Calculated properties

We ran HSE06 on r²SCAN geometries on a Zn atom (neighbours O at 1.92, 1.95, 2.00 and 2.12 Å; nearest metal Zn at 2.77 Å; 5.04 Å from the defect) at an O vacancy (charge +1; the missing O was bonded to 1 Ga and 3 Zn; nearest metals Ga at 2.0 Å, Zn at 2.1 Å, Zn at 2.3 Å, Zn at 2.4 Å and Zn at 3.5 Å) in a-Ga-Zn-O (cation ratio Ga:Zn = 1:2) (remark: not checked against measurements; a learned potential made the glass; the isotropic part lacks core polarization; this form is never the stable one in HSE06) and found that its Fermi contact term a_iso for ⁶⁷Zn is 14.9 MHz, its principal value of A(⁶⁷Zn) with the smallest magnitude is 14.2 MHz, its intermediate-magnitude principal value of the ⁶⁷Zn hyperfine tensor is 14.5 MHz and its largest-magnitude principal value of the ⁶⁷Zn hyperfine tensor is 16.1 MHz.
We ran HSE06 on r²SCAN geometries on a Zn atom (neighbours O at 1.91, 1.97, 2.04 and 2.12 Å; nearest metal Ga at 3.00 Å; 7.98 Å from the defect) at an O vacancy holding one H (charge 0; as H on metal; the missing O was bonded to 3 In and 1 Zn; nearest metals In at 2.1 Å, Zn at 2.3 Å, In at 2.5 Å, In at 2.8 Å and Ga at 3.0 Å) in a-InGaZnO₄ (remark: not checked against measurements; a learned potential made the glass; the isotropic part lacks core polarization; this form is never the stable one in HSE06) and found that its Fermi contact term a_iso for ⁶⁷Zn is 20.4 MHz, its principal value of A(⁶⁷Zn) with the smallest magnitude is 19.4 MHz, its intermediate-magnitude principal value of the ⁶⁷Zn hyperfine tensor is 19.6 MHz and its largest-magnitude principal value of the ⁶⁷Zn hyperfine tensor is 22.4 MHz.
We ran HSE06 on r²SCAN geometries on a Zn atom (neighbours O at 1.90, 1.90, 2.09 and 2.13 Å; nearest metal Ga at 2.74 Å; 2.23 Å from the defect) at an O vacancy (charge +1; the missing O was bonded to 1 Ga and 3 Zn; nearest metals Ga at 1.5 Å, Zn at 1.9 Å, Zn at 2.2 Å, Zn at 2.3 Å and Zn at 3.4 Å) in a-Ga-Zn-O (cation ratio Ga:Zn = 1:5) (remark: not checked against measurements; a learned potential made the glass; the isotropic part lacks core polarization; this form is never the stable one in HSE06) and found that its Fermi contact term a_iso for ⁶⁷Zn is -9.0 MHz, its principal value of A(⁶⁷Zn) with the smallest magnitude is -6.8 MHz, its intermediate-magnitude principal value of the ⁶⁷Zn hyperfine tensor is -9.1 MHz and its largest-magnitude principal value of the ⁶⁷Zn hyperfine tensor is -11.0 MHz.
We ran r²SCAN on a Zn atom (neighbours O at 1.87, 1.88 and 1.94 Å; H at 1.66 Å; nearest metal Zn at 3.06 Å; 1.66 Å from the defect) at interstitial H (charge 0; as H on metal; nearest metals Zn at 1.7 Å, Zn at 1.7 Å, Zn at 2.8 Å, Zn at 3.0 Å and Zn at 3.1 Å) in amorphous In-Ga-Zn oxide (In:Ga:Zn = 1:3:6) (remark: a learned potential made the glass; the structure isn't a minimum in HSE06; the isotropic part lacks core polarization; this form is never the stable one in HSE06) and found that its Fermi contact term a_iso for ⁶⁷Zn is -36.2 MHz, its principal value of A(⁶⁷Zn) with the smallest magnitude is -19.4 MHz, its intermediate-magnitude principal value of the ⁶⁷Zn hyperfine tensor is -38.2 MHz and its largest-magnitude principal value of the ⁶⁷Zn hyperfine tensor is -50.9 MHz.
We ran LAK on r²SCAN geometries on a Zn atom (neighbours O at 1.91, 1.94, 2.00 and 2.13 Å; nearest metal Zn at 2.77 Å; 5.2 Å from the defect) at an O vacancy (charge +1; the missing O was bonded to 1 Ga and 3 Zn; nearest metals Ga at 1.9 Å, Zn at 2.5 Å, Zn at 2.6 Å, Zn at 2.7 Å and Ga at 3.6 Å) in a-Ga-Zn-O (cation ratio Ga:Zn = 1:1) (remark: not checked against measurements; a learned potential made the glass; the isotropic part lacks core polarization; this form is never the stable one in HSE06) and found that its Fermi contact term a_iso for ⁶⁷Zn is 8.1 MHz, its principal value of A(⁶⁷Zn) with the smallest magnitude is 7.3 MHz, its intermediate-magnitude principal value of the ⁶⁷Zn hyperfine tensor is 7.6 MHz and its largest-magnitude principal value of the ⁶⁷Zn hyperfine tensor is 9.5 MHz.